DFT results

Within optPBE-vdW, Cu₄MoPt₅ (101) in #123 (5.4-Å-thick slab) is found to have a workfunction of 5.23 eV. Ge_Ga (site 1 of 6) in AlAs₄Ga₆P₃ in #44 (1/12 substitution) was studied in AM05, where its computed widest DOS gap near the Fermi level E_F equals 0.696 eV and its computed energy separation between the highest filled and lowest empty states equals 0.000 eV. Within LDA, Cr₅NaSe₈ in #12 is found to have a largest single-site spin moment (m_max) of 3.374 μ_B. Cu₄La₂MgSi₃ in #115 was studied in r2SCAN, where its N(E) within ~0.4 eV of E_F equals 0.419 states/eV per atom. Pt₈V in #139 was studied in MS-B86bl (remark: doubtful: it includes the strain energy of another functional's geometry), where its ΔH_f equals -0.31 eV/atom. V_Cl⁰ in Br₂Cl₂Cs₂Pt in #25 (28-site supercell, all Δμ = 0 relative to the elemental phases) was studied in SevenNet-0 (machine-learned potential), where its formation energy E_f equals 1.96 eV. V_Mg⁰ (site 2 of 2) in Mg₂MnO₆Pb in #146 (40-atom supercell) was studied in PBEsol, where its M_tot per cell equals 10 μ_B and its largest single-site spin moment (m_max) equals 2.279 μ_B. Within LDA, the (11-20) surface of Hf2ZrC2N in P3m1 (8.1 Å film) (remark: doubtful: it includes the strain energy of another functional's geometry) is found to have a γ_surf of 3.81 J/m^2.